Simulation summary

PBE+D3 gives In2TeSe (Cm) (remark: doubtful: it includes the strain energy of another functional's geometry) a formation energy from the elements of -0.45 eV atom⁻¹.

SevenNet-l3i5+D3(BJ) (machine-learned potential) predicts that ThTe$_{3}$ (thorium tritelluride) (P2$_{1}$/m) has a formation energy from the elements of -0.95 eV atom⁻¹.

PBEsol predicts that Ag2CuSn (P21/m) has a minimum distance between any two atoms of 2.693 Å.

PBE predicts that zinc-blende indium antimonide(110) surface (11.7 Å film) has a ⟨d$_{NN}$⟩ of 2.860 Å, a distance between the top and bottom atomic planes of the slab of 9.935 Å and a minimum distance between any two atoms of 2.841 Å.